According to DFT-LDA, CuCsSe(100) surface (Cmcm) (5.4 Å thick film) has an ionization potential (IP) of 2.34 eV.
According to hybrid DFT (HSE06), Zn₂HgS₂Se (P3m1) has a formation energy from the elements of -0.68 eV/atom.
According to DFT (PBEsol), HgCu₂SiS₂Se₂ (Fmm2) has an average electron effective mass of 0.10 m_e.
According to DFT (PBEsol), Ir₂MgO₆(001) surface (P4₂/mnm) (9.3 Å thick film) has a DOS within ~0.2 eV of E_F of 0.683 states/eV per atom.
At the DFT (PBEsol) level, Os2AlInO8 (P-1) shows a DOS within ~0.4 eV of E_F of 0.528 states/eV per atom, a spin polarisation near the Fermi level of -5.67 % and a largest local spin magnetic moment μ_spin of 0.728 Bohr magnetons.
At the r²SCAN+rVV10 level, NiMnN₂(110) surface (I4̄2d) (7.5 Å thick film) shows a DOS within ~0.2 eV of E_F of 0.610 states/eV per atom.
At the SevenNet-l3i5+D3(BJ) (machine-learned potential) level, CaS₂O₆ (R3) shows a minimum optical phonon frequency ω_min at the Γ point (imaginary modes negative) of 89.57 cm⁻¹.
According to hybrid DFT (HSE06), the (110) surface of ScZrN2 (P4/mmm) (6.8 Å film) has a computed E_g of 0.00 eV.